At the rev-vdW-DF2 level, the Mo5W(100) surface (C2/m, No. 12) (7.7 Å film) (remark: doubtful: it includes the strain energy of another functional's geometry) shows a surface energy of 3.45 J/m2.